Computed values

Compound; Space group; System; Theory; Remark; Maximum zone-center phonon frequency (no LO-TO splitting) [cm-1]
HfSn3O8; I-42m, tetragonal; in the unit cell of HfZr3O8; GGA-PBEsol; without LO-TO splitting; 715
Cd2Be2S3Te; P3m1; -; GGA-PBE; without LO-TO splitting; 597